TiFe₃In₂ in P4/mmm
functional: r2SCAN-L
remark: doubtful
density of states within about 0.2 eV of the Fermi level: 0.963 states/eV per atom
spin polarisation near the Fermi level: -53.71 %
largest spin moment on one atom: 2.497 μB

C12H10CuN12 in P-1, +1.5% biaxial strain in the (001) plane
functional: PBE0-1/3
largest spin moment on one atom: 0.786 μB

GaAl4N2As3 in I-4m2
functional: GGA-PBEsol
remark: doubtful
static permittivity: 14.8

RbTlZn₂P₂ in P-3m1
functional: HSE06
calculated smallest direct gap: 1.647 eV

NiAs-type scandium monotelluride in P6₃/mmc
functional: GGA-PBEsol
elastic constant C13: 67.66 GPa
elastic constant C33: 110.6 GPa
elastic constant C44: 69.77 GPa
Poisson's ratio (Hill average): 0.282
longitudinal speed of sound in a polycrystal: 4.515 km/s
transverse speed of sound in a polycrystal: 2.488 km/s

CaPdAgSn2 in F222, I-4m2 order
functional: GGA-PBEsol
density of states within about 0.4 eV of the Fermi level: 0.451 states/eV per atom

alpha-lead(IV) oxide in Pbcn, -2.4% [100] uniaxial strain, lateral dimensions fixed
functional: r²SCAN
calculated band gap: 0.00 eV
experiment: unstrained PbO2 (β, P42/mnm): optical gap = 1.7 eV

CrB-type niobium monoboride, +2% [100] uniaxial strain, lateral dimensions fixed
functional: LDA
density of states within about 0.2 eV of the Fermi level: 0.248 states/eV per atom
mean Fermi velocity: 5.674 10⁵ m/s

rock-salt PbTe in Fm-3m
functional: r²SCAN
elastic Debye temperature: 183.6 K
experiment: Debye temperature = 130 K (calorimetric, average over 20-260 K)

Zr₆NiGa₂ in P-62m
functional: GAM
energy of formation: -0.43 eV per atom

CaMg2MnSe4 in Fmmm
functional: SCAN+rVV10
remark: doubtful: it includes the strain energy of another functional's geometry
energy of formation: -1.45 eV per atom

KNp₂Te₆ in Immm, (001) plane strained biaxially by +1%
functional: r2SCAN+SOC
remark: doubtful: the k-mesh, or the interpolation on it, may be too coarse
net moment: 0.68 μB per atom